Computed values

We ran r2SCAN shifted to the HSE06 gap on Li₂YSbS₄ (Imma, No. 74) and found that its long-wavelength index of refraction is 2.74, its electronic dielectric constant is 7.52, its refractive index n (λ = 589 nm) is 3.02, its long-wavelength refractive-index anisotropy is 0.039, its birefringence (λ = 589 nm) is 0.078 and its direct optical absorption onset E_onset at 1 μm⁻¹ is 2.84 eV.
We ran r2SCAN shifted to the HSE06 gap on RhSnF₆ (P1̄, No. 2) and found that its long-wavelength index of refraction is 1.61, its electronic dielectric constant is 2.59, its refractive index n (λ = 589 nm) is 1.64, its long-wavelength refractive-index anisotropy is 0.054, its birefringence (λ = 589 nm) is 0.079 and its Abbe's number is 17.
We ran r2SCAN+rVV10 shifted to the HSE06 gap on K₃FeSe₃ (P2₁/c, No. 14) and found that its long-wavelength index of refraction is 2.13, its electronic dielectric constant is 4.53, its refractive index n (λ = 589 nm) is 2.39, its long-wavelength refractive-index anisotropy is 0.104, its birefringence (λ = 589 nm) is 0.191 and its direct optical absorption onset E_onset at 1 μm⁻¹ is 2.46 eV.
We ran r2SCAN shifted to the HSE06 gap on Ba₂GdBiO₆ (C2/m, No. 12) and found that its long-wavelength index of refraction is 2.05, its electronic dielectric constant is 4.21, its refractive index n (λ = 589 nm) is 2.11, its long-wavelength refractive-index anisotropy is 0.018, its birefringence (λ = 589 nm) is 0.020 and its Abbe's number is 23.
We ran r2SCAN shifted to the HSE06 gap on Li₃GaAl₂O₆ (C2/m, No. 12) and found that its long-wavelength index of refraction is 1.72, its electronic dielectric constant is 2.96, its refractive index n (λ = 589 nm) is 1.73, its long-wavelength refractive-index anisotropy is 0.037, its birefringence (λ = 589 nm) is 0.039 and its Abbe's number is 76.
We ran r2SCAN shifted to the HSE06 gap with spin–orbit coupling on Cs2PbAt2Cl2 (I4/mmm) and found that its long-wavelength index of refraction is 2.09, its electronic dielectric constant is 4.35, its refractive index n (λ = 589 nm) is 2.29, its long-wavelength refractive-index anisotropy is 0.316, its birefringence (λ = 589 nm) is 0.624 and its direct optical absorption onset E_onset at 1 μm⁻¹ is 1.87 eV.
We ran r2SCAN+rVV10 shifted to the HSE06 gap on Rb2HfBr4F2 (C2/m) and found that its long-wavelength index of refraction is 1.76, its electronic dielectric constant is 3.10, its refractive index n (λ = 589 nm) is 1.80, its long-wavelength refractive-index anisotropy is 0.142, its birefringence (λ = 589 nm) is 0.164 and its Abbe's number is 31.
We ran r2SCAN shifted to the HSE06 gap on Tl₂BaP₄O₁₂ (I4̄, No. 82) and found that its long-wavelength index of refraction is 1.70, its electronic dielectric constant is 2.88, its refractive index n (λ = 589 nm) is 1.72, its long-wavelength refractive-index anisotropy is 0.030, its birefringence (λ = 589 nm) is 0.034 and its Abbe's number is 44.
We ran r2SCAN+rVV10 shifted to the HSE06 gap on NaAg2SnF8 (P2/m) and found that its long-wavelength index of refraction is 1.97, its electronic dielectric constant is 3.88, its refractive index n (λ = 589 nm) is 1.28, its long-wavelength refractive-index anisotropy is 1.065, its birefringence (λ = 589 nm) is 1.091 and its direct optical absorption onset E_onset at 1 μm⁻¹ is 1.22 eV.
When ZnSnTeO6 (P321) is calculated with r2SCAN shifted to the HSE06 gap, the long-wavelength index of refraction is 1.94, the electronic dielectric constant is 3.76, the refractive index n (λ = 589 nm) is 1.98, the long-wavelength refractive-index anisotropy is 0.043, the birefringence (λ = 589 nm) is 0.042 and the Abbe's number is 34.
We ran r2SCAN shifted to the HSE06 gap on PrY₃V₄O₁₆ (C222, No. 21) and found that its long-wavelength index of refraction is 2.02, its electronic dielectric constant is 4.07, its refractive index n (λ = 589 nm) is 2.07, its long-wavelength refractive-index anisotropy is 0.166, its birefringence (λ = 589 nm) is 0.180 and its Abbe's number is 28.
We ran r2SCAN shifted to the HSE06 gap on titania (P3₁21, No. 152) and found that its long-wavelength index of refraction is 1.83, its electronic dielectric constant is 3.33, its refractive index n (λ = 589 nm) is 1.87, its long-wavelength refractive-index anisotropy is 0.016, its birefringence (λ = 589 nm) is 0.019 and its Abbe's number is 25. As measured, TiO2 (anatase, I41/amd) has a refractive index of 2.6 (at 589 nm, natural mineral). As measured, TiO2 (rutile, P42/mnm) has an electronic permittivity of 7.3 (square of refractive index) and a size of the birefringence of 0.287 (mean value).